Computed values

## ZnBe3Se4 (space group P-43m)
r2SCANh results
net magnetization: 0.00 μB per atom

## SrBi6O4(PO4)4 (space group P-1, triclinic)
r2SCAN meta-GGA results
net magnetization: 0.00 μB per atom

## Ni8Cu (space group Immm, orthorhombic)
r2SCAN meta-GGA results
net magnetization: 0.63 μB per atom

## Ca8PbCu7F32 (space group Cmmm, orthorhombic)
r2SCAN+U results
remark: the magnetic order is undecided
net magnetization: 0.02 μB per atom

## V4CoNi3Cu4 (space group P2/m, monoclinic)
r2SCAN meta-GGA results
remark: the magnetic order is undecided
net magnetization: 0.00 μB per atom

## Hf3Cu4Sn4 (space group P-43m)
r2SCAN meta-GGA results
net magnetization: 0.00 μB per atom

## Hf4Nb2Pt6In4SnSb (space group C2)
r2SCAN meta-GGA results
net magnetization: 0.00 μB per atom

## AuHg2 (space group P63/mmc)
r2SCAN+rVV10 results
net magnetization: 0.00 μB per atom

## TaRh6Ga5 (space group Cmmm, orthorhombic)
r2SCAN meta-GGA results
remark: the magnetic order is undecided
net magnetization: 0.06 μB per atom

## LiAl5Sb5I (space group R3m)
r2SCAN+rVV10 results
net magnetization: 0.00 μB per atom

## Y2BeC2 (space group I4/mmm, tetragonal)
r2SCAN+rVV10 results
net magnetization: 0.00 μB per atom

## LaPt2Al (space group P6_3/mmc, hexagonal)
r2SCAN meta-GGA results
net magnetization: 0.00 μB per atom

## Ca3InO (space group Pm-3m, cubic)
r2SCAN meta-GGA results
remark: the magnetic order is undecided
net magnetization: 0.06 μB per atom

## K23Bi8CuCl48 (space group P1, triclinic)
HSEsol results
net magnetization: 0.00 μB per atom

## Cs2PdSb2 (space group Cmcm, orthorhombic)
r2SCAN+rVV10 results
net magnetization: 0.00 μB per atom

## SrSnO2 (space group Pmmn)
r2SCAN+rVV10 results
net magnetization: 0.00 μB per atom